Computed values

Formula  Symmetry  System  Theory  Result
2H-SnS$_{2}$  P$\bar{3}$m1, trigonal  +1.6% biaxial strain in the (10-10) plane  rVV10  volume 24.2 Å³/atom
HfNb$_{2}$O$_{7}$  Pa$\bar{3}$, cubic  -  r²SCAN  electron effective mass 0.79 m_e